Computed values

According to r2SCAN meta-GGA, Cu2C3N3H3I2 in Cmc21 has a H 1s orbital occupancy per atom of 0.6, a mean energy of the filled hydrogen 1s states measured from the valence band edge of -7.94 eV, an I 5p orbital occupancy per atom of 5.5 and a mean energy of the filled iodine 5p states measured from the valence band edge of -3.14 eV.